| formula | symmetry | method | R at λ = 450 nm [%] | R at λ = 550 nm [%] | R at λ = 633 nm [%] | R at λ = 650 nm [%] |
|---|---|---|---|---|---|---|
| Pt4AgB | C2/c | DFT (r2SCAN) | 51 | 58 | 62 | 63 |
| AsLa4S3 | Pm-3m, cubic | r²SCAN+rVV10 | 20 | 15 | 12 | 16 |
| LaSc | P4/mmm | DFT (r2SCAN) | 54 | 58 | 62 | 62 |
| CoW | P63/mmc, hexagonal | DFT (r2SCAN) | 59 | 56 | 58 | 59 |
| SrLa2Au | P4mm | DFT (r2SCAN) | 57 | 63 | 65 | 64 |
| CuInNiPt | F-43m, cubic | DFT (r2SCAN) | 53 | 56 | 57 | 58 |
| GeTe2Ti6 | P-62m, hexagonal | DFT (r2SCAN) | 48 | 56 | 58 | 58 |
| AlRh5Ti2 | Pbam, orthorhombic | DFT (r2SCAN) | 62 | 58 | 58 | 58 |